Computed values

rev-vdW-DF2 run on SiS₂ [P2₁/c] finished: interlayer sliding barrier = 2.03 meV/Å², sliding energy barrier (higher value if there are two interlayer gaps) = 2.03 meV/Å²
r2SCAN run on intermetallic VFe₂Be [Fm-3m] finished: E_form = -0.04 eV/atom
an optimally tuned hybrid with spin-orbit coupling run on scheelite SrWO₄ finished: theoretical E_gap = 7.07 eV
r2SCAN run on intermetallic Na₂Mg₅InSn₂ [P6₃/mmc] finished: E_form = -0.13 eV/atom
r2SCAN run on barium germanide Ba₃Ge₅ [Cmcm], (1 1 1) face finished: surface energy = 0.54 J m-2
r2SCAN run on SrMg12 [I4/mmm] finished: bulk modulus B0 = 36 GPa
an optimally tuned hybrid with spin-orbit coupling run on Y₁₂Si₅S₂₈ [P1] finished: theoretical E_gap = 3.06 eV; vs experiment: Y6Si2.5S14 (alloy, hexagonal, P63): band gap 2.4 eV
r2SCAN run on bismuth rhodium oxide Bi₈Rh₈O₂₇ [R3m], neutral O vacancy, O-rich chemical potentials finished: defect formation enthalpy ΔHf = 1.69 eV